First-principles data

PBEsol gives neutral Fe on the Co site (site 2 of 3) in FeCo5Ni12 (space group #65) (cell size N_atoms = 36) an average outward displacement of the defect's nearest neighbors of 0.008 Å and a maximum displacement of a host atom from its unrelaxed position of 0.018 Å.
r2SCAN predicts that neutral Ge on the Si site (next to 6 Ni and 3 Pt) in Pt3Ni5GeSi3 (space group #6) (cell size N_atoms = 24) has an average outward displacement of the defect's nearest neighbors of 0.057 Å and a maximum displacement of a host atom from its unrelaxed position of 0.106 Å.
PBEsol predicts that a neutral vacancy on the In sublattice (next to 4 P) in In2Ga4P5Sb (space group #8) (cell size N_atoms = 36) has an average outward displacement of the defect's nearest neighbors of -0.239 Å and a maximum displacement of a host atom from its unrelaxed position of 0.334 Å.
PBEsol predicts that a neutral vacancy on the Li sublattice (site 3 of 3) in Li2US3 (space group #12) (cell size N_atoms = 36) has an average outward displacement of the defect's nearest neighbors of 0.061 Å and a maximum displacement of a host atom from its unrelaxed position of 0.079 Å.
r2SCAN gives neutral As on the Sb site (site 3 of 3) in InGa3AsSb3 (space group #25) (cell size N_atoms = 32) an average outward displacement of the defect's nearest neighbors of -0.129 Å and a maximum displacement of a host atom from its unrelaxed position of 0.146 Å.
r2SCAN gives a neutral Sc vacancy in ScPt7 (space group Fm-3m) (32-atom cell) an average outward displacement of the defect's nearest neighbors of -0.033 Å and a maximum displacement of a host atom from its unrelaxed position of 0.033 Å.
PBEsol predicts that a neutral vacancy on the Pu sublattice in PuTe2 (space group #129) (cell size N_atoms = 24) has an average outward displacement of the defect's nearest neighbors of 0.003 Å and a maximum displacement of a host atom from its unrelaxed position of 0.049 Å.
PBEsol gives a neutral H vacancy (site 3 of 3) in CaB2H8 (space group P42/m) (44-atom cell) an average outward displacement of the defect's nearest neighbors of -0.060 Å and a maximum displacement of a host atom from its unrelaxed position of 1.055 Å.